Formula  Functional  Remark  Energy of the transition state relative to the gas-phase reactant [eV]
the reaction Zn(C2H5)Cl* → ZnCl* + C2H5* on Ru(0001)  rev-vdW-DF2  this method missed its lab check; only an estimate, as no saddle converged; a reactant or product has no intact minimum  -0.25
reaction Rh(C2H4)2(Cp)* → Rh(C2H4)2* + (Cp)* on Rh(111)  RPBE//rev-vdW-DF2  the path may rise further; only an estimate, as no saddle converged  0.73